First-principles data

r²SCAN run on cuprite (Cu2O), complex of chlorine on the oxygen site and a missing oxygen atom, charge state -1 (remark: such values missed their lab check, which had only other elements) finished: ΔEB(Cu 2p) relative to the perfect crystal (initial state, mean of 2 atoms 3.3 Å from the defect centre) = -0.92 eV, Cu 2p initial-state CLS (binding-energy scale, perfect-crystal reference) of one atom at a distance of 3.4 Å from the defect centre = -0.76 eV